We ran DFT-r2SCAN on La3Al2Ge3 [Cmcm] and found that its electronic density of states at the Fermi level N(E$_F$) is 0.40 per eV per atom and its bare electronic specific heat coefficient γ is 7.52 mJ/(mol K²).